DFT results

amorphous SiO<sub>2</sub> surface with an OH density of 4.1 nm⁻², reaction [C2H3O2]* + HfCl4 → Cl* + [C2H3O2]HfCl3 at a full inhibitor layer of acetic acid (bound by AcOH + OH* → C2H3O2* + H2O; 3.4 per nm²), less one molecule per cell,, 1.45 nm² slab cell, gas phase at 10 Pa | transition-state theory on HSE06-D3(BJ)//r2SCAN+rVV10 (remark: not checked against measurements; one patch of a glass that a learned potential made; the slab has a lower form; with estimated vibrations) | lg(r<sub>net</sub> / s⁻¹) per site, competing pathways excluded, T = 150 °C -5.1 | lg(r<sub>net</sub> / s⁻¹) per site, competing pathways excluded, T = 250 °C -3.3 | lg(r<sub>net</sub> / s⁻¹) per site, competing pathways excluded, T = 350 °C -2.9
clean Ru(0001), dicarbonyl(cyclopentadienyl)cobalt adsorbed on a full inhibitor layer of acetylacetone (enol) (bound by Hacac → C5H7O2* + ½ H2; 2.5 per nm²), simulation cell cross-section 1.57 nm² | transition-state theory on optB88-vdW//r2SCAN+rVV10 (remark: not checked against measurements; it binds more strongly between the inhibitors; rates may be too high at low temperature; with estimated vibrations) | activation energy for molecular desorption from the Arrhenius equation at 250 °C 0.72 eV | log10 of the molecular desorption rate constant in s⁻¹ at 150 °C 8.6 | log10 of the molecular desorption rate constant in s⁻¹ at 250 °C 10.3 | log10 of the molecular desorption rate constant in s⁻¹ at 350 °C 11.4